Simulation summary

1. Si-for-Ru substitution in amorphous Ru72B28, arithmetic mean over sites: RPBE on r²SCAN geometries (remark: the same calculation in r2SCAN missed its lab check; a learned potential made the glass; some hops end in hardly any well; other atoms move most in some hops; some hops differ from the host atom's; sites were chosen for an easy hop of the host's atom) activation energy of the vacancy hop relative to that of Ru itself (difference in barriers minus vacancy binding) -0.01 eV
2. V atom occupying an Ru site in amorphous Ru80P20, arithmetic mean over sites: DFT-r2SCAN (remark: this method missed its lab check; a learned potential made the glass; sites were chosen for an easy hop of the host's atom) activation energy of the vacancy hop relative to that of Ru itself (difference in barriers minus vacancy binding) -0.24 eV